Calculated properties

- ordered In0.8Ga0.2P (space group I-4m2, no. 119): GGA-PBEsol average volume per atom 24 Å³ per atom
- MgSi2O5(001) surface (space group Cmcm, no. 63), 14.4 Å thick film: GGA-PBEsol VBM depth below vacuum 7.3 eV
- Na2ZnSnS4 (space group I-42m, no. 121): MACE-MPA-0+D3(BJ) (machine-learned potential) average volume per atom 25 Å³ per atom
- TaNbMo2 (space group Cmm2), (010) surface, 4.6 Å film: HSE vacuum work function 4.6 eV
- RbBiF6 (space group R-3), (11-20) surface, 15.7 Å film: HSE computed energy gap 5.3 eV
- Ta3Mn3Co3AlGa2 (space group Imm2, no. 44): r²SCAN Debye characteristic temperature from elastic data 490.8 K
- Au6CuSn12(0001) surface (space group R-3, no. 148), 7.6 Å thick film: GGA-PBEsol vacuum work function 4.3 eV
- AlB4N4As (space group I-4m2), neutral As vacancy, 50-atom cell: r²SCAN mean radial shift ⟨Δr⟩ of the defect's first neighbours (negative if inward) -0.271 Å, greatest distance moved by any host atom 0.470 Å
- Mo4AlS8 (space group I-4m2, no. 119): r2SCAN+D3(BJ) average DOS within approximately ±0.4 eV of the Fermi level 0.409 states/eV per atom, electron spin polarization in an energy window around EF -18.82 %, largest atomic spin magnetic moment 0.189 μB
- Ga2S2Te (space group Cc), (010) surface, 10.4 Å film: PET-OMAD-S+D3(BJ) (machine-learned potential) specific surface energy 0.8 J m-2
- La5Ru2Ga (space group Fmmm), Zn substituting for Ga, 1 in 4: r²SCAN (remark: doubtful: the cells may differ in a second way, such as a distortion that only some of them made, so their differences needn't come from the stated change) substitution energy E_sub 0.7 eV
- Cr9CoIr2 (space group Immm, no. 71): MACE-MPA-0 (machine-learned potential) formation energy 0.1 eV/atom
- MgCd2HgTe4, (11-20) film, about 9 Å thick, with S for the outermost Te: HSE computed energy gap 1.7 eV
- RbWCl6(11-20) surface (space group R-3m, no. 166), 14.2 Å thick film: GGA-PBEsol vacuum work function 5.2 eV
- Nb3Br8, neutral Br vacancy (site 2 of 4) in a sheet, 33-atom cell: HSE (remark: doubtful) vacuum work function 4.6 eV
- Sc6MnAs2(10-10) surface (space group P-62m, no. 189), 12.5 Å thick film: r2SCAN+rVV10 average DOS within approximately ±0.2 eV of the Fermi level 0.797 states/eV per atom